Calculated properties

Formula, Case, Theory, Remark, Length of the new Ge-H bond in the product [Å]
"Ge(100)-(2×1), with one Cl on each dimer atom", "etch step H(g) → H (on its neighbour Ge), with the surface's Ge-Ge parted (the first reaction of H• near the Ge-Ge back bond of (*Ge)2GeCl2; once the site has reacted with 1 Cl2), 1.28 nm² cell", r²SCAN+rVV10, includes the strain of a crowded layer, 1.55